Simulation summary

| Compound | Space group | System | Theory | Remark | Result |
|---|---|---|---|---|---|
| t-phase (P42/nmc) HfO2 containing 12.5 at.% Al on a cation basis and compensating V_O on 3.12% of the O sites, with Al successively filling adjacent cation planes parallel to (001) of the polar phase | - | fully relaxed Hf28Al4O62 supercell | PBEsol | the same calculation in r2SCAN+rVV10 missed its lab check; the tetragonal cell is distorted, and is tetragonal only on average | relative energy with respect to the ferroelectric Pca2_1 phase 4.5 meV per formula unit |
| HfZrO4 | Cmmm | B on O's site, on the 4j site with 2 Hf + 1 Zr neighbours at a mean 2.10 Å | DD-RSH-CAM | a further charge may be stable | highest stable defect charge state 5 e; minimum stable charge state -3 e |